## CsSnI2Cl (#62)
r²SCAN+rVV10 results
density ρ: 4.36 g/cc
formation energy ΔE_cp relative to the most competing phases: 22 meV atom⁻¹
E_coh: 2.96 eV/atom

## ThIr2Si2 (I4/mmm)
r²SCAN results
density ρ: 13.03 g/cc
formation energy ΔE_cp relative to the most competing phases: 37 meV atom⁻¹
E_coh: 7.03 eV/atom
DOS at E_F: 0.35 per eV per atom

## MgBe2N2 (#164)
r²SCAN results
density ρ: 3.07 g/cc

## MgAl6Si4 (#167)
r²SCAN results
density ρ: 2.57 g/cc
formation energy ΔE_cp relative to the most competing phases: 293 meV atom⁻¹
E_coh: 3.55 eV/atom
DOS at E_F: 0.43 per eV per atom